crystal & case & method & remark & result \\
\hline
aminated monoclinic HfO2(001) with 3.8 bridging NH2 and 3.8 bridging OH per square nanometre & band of the bend of OH bonded to two Hf (the highest in wavenumber of 3 such; one mode per cell) at the reacting site after the step N-H* + HfCl4 → N-HfCl3* + HCl, 1.1 nm² supercell & PBEsol & not checked against measurements; the product may have lower forms & infrared intensity I⊥ (per cell, field perpendicular to the surface plane) 0.2 km/mol \\
a-SiO2 (4.1 OH/nm²) & band of the umbrella of CH3 bonded to Si (2 modes per cell) at the reacting site after the step O-H* + SiMe3(OMe) → O-SiMe2(OMe)* + CH4, 1.5 nm² supercell & PBEsol & not checked against measurements; one small patch, and a learned potential made the glass; the product may have lower forms; rough, from few k-points & IR intensity per cell summed over both in-plane directions 65 km/mol \\
H-terminated Si(111) (apart from the reaction site) & band of the antisymmetric B-H stretch of BH3 bonded to Si (one mode per cell) at the reacting site after the step B2H6(g) → BH3* + BH3(g) (at two neighbouring top atoms (bare Si and bare Si)), 1.2 nm² supercell & rev-vdW-DF2 & not checked against measurements; the product may have lower forms & infrared intensity I⊥ (per cell, field perpendicular to the surface plane) 2.1 km/mol \\
bare Ru(0001) & band of the symmetric Ru-Si stretch of SiH bonded to three Ru (one mode per cell) at the reacting site after the step SiH3(NiPr2) → SiH3* + NiPr2*, 1.0 nm² cell & r2SCAN+rVV10 & not checked against measurements; the product may have lower forms & infrared intensity I⊥ (per cell, field perpendicular to the surface plane) 1.5 km/mol \\